loss of F⁺ from gas-phase SiFClBr⁺ leaving neutral SiClBr | ωB97M-V//ωB97X-D3(BJ) (remark: not checked against measurements) | ΔE of dissociation at 0 K: 13.98 eV
Mo(110), with half a layer of O in threefold hollows (2×1), C atom (in C5MoO5; bonded to O and Mo, and to Mo of the surface) of reacted Mo(CO)6 (split into C5MoO5 (on Mo and O) and CO (on Mo)), coverage 0.89 per nm² | r2SCAN ΔSCF on r2SCAN+rVV10 geometries (remark: its lab check passed, but had no case like this; other products may be lower) | carbon 1s electron binding energy below the Fermi level after calibration against a single experimental peak: 285.63 eV
clean W(110) surface, one impact of a neutral 25 eV Cl atom, incident along the normal, on a line that passes 0.87 Å from W at the top and 0.84 Å from W 2.1 Å below the top, slab at 0 K, at the moment of the greatest force on the projectile | DFT (r2SCAN) (remark: not checked against measurements; one trajectory, not a mean) | potential energy with respect to the substrate at rest and the projectile at infinite separation: 13.37 eV
clean Ru(0001) surface, reaction HfI4 → HfI3* + I* at a full inhibitor layer of aniline (bound by aniline → C6H6N* + ½ H2; 1.9 per nm²), less one molecule per cell,, A = 1.57 nm² per cell | r2SCAN+rVV10 (remark: other bonds change too) | atoms-in-molecules (AIM) charge of the reacting Ru atom at the transition state: 0.00 e | atoms-in-molecules (AIM) charge of the reacting Hf atom at the transition state: 1.68 e | atoms-in-molecules (AIM) charge of the reacting I atom at the transition state: -0.37 e
rupture of the Si–N linkage of Si(NH$_2$)F$_2$–NHSiH$_3$ (a molecular model of silicon nitride) on reaction with the F⁻ ion in water, 3 additional explicit water molecules, 1 M etchant, associative mechanism | B3LYP-D4/C-PCM (remark: this method missed its lab check; ωB97M-V's Si-N barriers are far below those from measured etch rates) | increase in Gibbs energy at 25 °C across the pair of points setting the barrier in ωB97M-V: 48.9 kJ mol⁻¹
proton dissociation step [Ce(HO$_2$)(H$_2$O)$_6$]^2+ <=> [Ce(HO$_2$)(OH)(H$_2$O)$_5$]^+ + H^+ in water, ligand, in any protonation state: peroxide | PBE0-D3(BJ)/SMD//B3LYP-D4 with no outer waters and a literature proton hydration energy (remark: the same calculation in ωB97M-V/SMD missed its lab check; the method's mean absolute error on like measurements is 4.1 log units) | acidity constant pK_a at 25 °C: 12.3
SbI$_3$ bound to hydroxylated α-Al$_2$O$_3$(0001), areal density of bridging OH 15.3/nm², adsorbed without dissociation, 0.73/nm² | RPBE-D3//r2SCAN+rVV10 (remark: not checked against measurements) | adsorption energy (negative if bound): -1.33 eV
quartz (SiO$_2$) (space group P3$_2$21, No. 154), Pd$_{Si}$, most stable configuration of each charge state | DFT (r2SCAN) (remark: the spin is unsure; not checked against measurements) | relaxation volume ΔV$_{rel}$ of the 0 charge state: 5.4 Å³
monoclinic HfO$_2$(010) slab contacted on both sides by TiN(001), added F atom (bonded to 2 Hf at 2.06 to 2.26 Å and 1 Ti at 2.16 Å; 2.0 Å into the monoclinic HfO2(010) from the electrode's outer plane) at interstitial F (2.0 Å into the monoclinic HfO2(010) from the electrode's outer plane) in a stack | PBEsol ΔSCF on r2SCAN geometries (remark: atoms' shifts narrowly missed their lab check; one small model of the interface; the stack has a lower, rebuilt form; includes a wider rearrangement of the stack; atoms move off their sites; the oxide's binding energies are probably too high) | F 1s CEBE (zero at E$_F$, scale calibrated to one measured line): 686.81 eV
CoSi2 (space group Fm-3m), fluorite-type structure, under a constant hydrostatic pressure of 8 GPa, in tension along [111], other stresses relaxed, stress and strain counted from the hydrostatic state | DFT (r2SCAN) (remark: the structure may change to another form before the highest stress; past the first instability in r2SCAN) | dilatation at 25% applied strain in tension: 10.7 % | dilatation at 27.5% applied strain in tension: 11.8 % | dilatation at 30% applied strain in tension: 12.9 % | dilatation at 32.5% applied strain in tension: 13.7 % | dilatation at 35% applied strain in tension: 14.2 %
diamond cubic Si (space group Fd-3m, No. 227), nearest-neighbor H$_{i}$–N$_{i}$ pair, charge 0, C1 symmetry, local vibrational mode: the 2nd highest of 4, a bend or wag of H across its bond to N | DFT (r2SCAN) (remark: the structure may be metastable in r2SCAN) | isotopic shift in harmonic frequency on replacing the defect's ¹⁴N with ¹⁵N: -4.3 cm-1
one added water molecule (whole or as two hydroxyls) in amorphous InGaZnO4 (cooled at 270 K/ps), at a site beside a void where it rests at charge 0 as two hydroxyls, with O bonded to Ga at 1.99 Å, Zn at 2.02 Å, Zn at 2.03 Å, and O bonded to Ga at 2.03 Å, In at 2.26 Å, In at 2.46 Å | HSE06 (relaxed in HSE06) (remark: a learned potential made the glass; not checked against measurements, and a related check on crystals missed; one site in one model) | energy of the dissociated state (two OH groups) relative to the molecular state: -0.81 eV
amorphous Ga-Zn-O with Ga:Zn = 1:1, Ga atom (neighbours O at 1.80, 1.82 and 1.83 Å; nearest metal Ga at 3.06 Å; 1.78 Å from the defect) at an O vacancy (charge +1; the missing O was bonded to 3 Ga; nearest metals Ga at 1.8 Å, Ga at 2.0 Å, Ga at 2.1 Å, Zn at 3.3 Å and Zn at 3.6 Å) | DFT (r2SCAN) (remark: not checked against measurements; a learned potential made the glass; this method's Ga and In couplings were 30 to 70% too small in two measured radicals; the isotropic part lacks core polarization; this form is never the stable one in HSE06) | ⁶⁹Ga isotropic HFC constant: 216 MHz | principal value of A(⁶⁹Ga) with the smallest magnitude: 192 MHz | ⁶⁹Ga hyperfine principal value (intermediate in magnitude): 194 MHz | ⁶⁹Ga hyperfine coupling A$_{zz}$ (largest-magnitude principal value): 264 MHz
Ti(0001)-supported Cu3 cluster, most stable flat-lying geometry | DFT (PBEsol) (remark: the program warned about an electronic state; the slab's magnetism may be an artefact) | minimum Cu-Cu interatomic distance in the cluster: 2.53 Å | nearest-neighbour distance to surface Ti: 2.41 Å | Σm_Hirshfeld over the cluster atoms (spin only): 0.0 μ_B | cluster adhesion energy referenced to the unrelaxed gas-phase cluster in its supported shape (positive means bound): 8.79 eV
defective α-AlF$_3$(01-12) surface with one AlF$_3$ added as an ad-unit, reaction Al* + 3 F* + HCOOH(g) → AlF2(HCOO)(g) + HF(g) at the added Al atom (originally bonded to 5 F), surface area of 1.92 nm² per cell | r2SCAN+rVV10 (remark: this method missed its lab check on which materials etch) | overall energy of reaction per atom etched: 3.16 eV
CH$_3$C(O)O* + O* -> CH$_2$C(O)O* + OH* on Ni (111) | RPBE//rev-vdW-DF2 (remark: not checked against measurements) | Δ$_r$E for separately adsorbed species: 1.33 eV
HfF4(100) with one added HfF4 unit, reaction Hf(NH3)* + NH3(g) → Hf(NH3)2* at the added Hf atom (originally bonded to 6 F), 1.52 nm² cell | RPBE//r2SCAN+rVV10 (remark: not checked against measurements) | ligand uptake energy (negative = exothermic): -0.90 eV
gaseous Si(iPr)Cl2, name: dichloro(isopropyl)silicon | ωB97M-V//ωB97X-D3(BJ) | Si 3p weight in the hole orbital created by vertical ionization: 45 % | Cl 3p weight in the hole orbital created by vertical ionization: 21 % | Si 3s weight in the hole orbital created by vertical ionization: 16 % | C 2p weight in the hole orbital created by vertical ionization: 11 % | proportion of the orbital losing an electron on vertical ionization that is not described by the free atoms' occupied shells: 4 % | rms radius of the hole orbital for vertical ionization: 1.9 Å
the gas-phase dissociative ionization e⁻ + Pt(CO) → Pt⁺ + CO + 2 e⁻ | r2SCAN-D4//ωB97X-D3(BJ) (remark: not checked against measurements; includes a large, rough spin-orbit shift) | thermochemical onset at 0 K: 12.52 eV
•Ge≡Si3 dangling-bond center close to the SiO$_2$/relaxed Si$_{0.75}$Ge$_{0.25}$(001) interface, distance from interface 2 into the Si$_{0.75}$Ge$_{0.25}$: 0.6 Å | HISS (remark: one site in one model; the same calculation in HSE06 failed its lab check on Si and SiC) | 0/-1 CTL relative to the Si$_{0.75}$Ge$_{0.25}$ VBM: 0.63 eV
P-4m2 Si$_3$Ge with 3.8×10²⁰ Ga atoms/cm³ occupying 1.04% of the Si positions, ordered alloy, periodic array of neutral dopants, site beside 2 Si and 2 Ge, at the undoped r2SCAN lattice, site symmetry mm2, no spin-orbit coupling | LAK on r2SCAN geometries (remark: not checked against measurements; another form is close in energy, and other methods may prefer it) | distance of E$_F$ below the VB edge: 0.172 eV | depth of the Fermi level below the CBM: 1.043 eV
Zn substituting for one Si atom at a depth of 0.4 Å in Si-terminated TaSi$_2$(10-12) | rev-vdW-DF2 (remark: this method missed its lab check on pure metals) | substitutional energy of Zn at the Si site (μ_Zn and μ_Si from the pure solids): 0.63 eV | segregation energy relative to the equivalent site 4.2 Å below the surface (negative if this site is favored): -0.38 eV
a free-standing (001) film of 6 cation layers cut from polar orthorhombic (Pca21) HfO2, polar axis c, 1×2 cell, with 2 × (OH⁻ added on the positive face and H⁺ added on the negative face), doped with 2 Dy for Hf and 1 O vacancy per 52 Å² cell, dopants in the outermost cation layer at the polarization's negative face | PBEsol on r2SCAN+rVV10 geometries (remark: not checked against measurements; sensitive to the arrangement of H) | vacuum-level offset of the doped film minus that of the undoped film (positively polarized surface relative to negatively polarized surface): -0.13 eV
excess Ti atom in non-crystalline Ta$_2$N, initial guess: largest voids, structure relaxed, mean across sites | DFT (r2SCAN) (remark: a learned potential made the glass) | Ti Bader charge at the local minimum: 1.35 e | atomic volume of Ti at its relaxed site from Bader analysis: 9.4 Å³ | local moment on the Ti atom at its resting site: 0.0 μ_B | equilibrium distance between Ti and the closest atom: 2.00 Å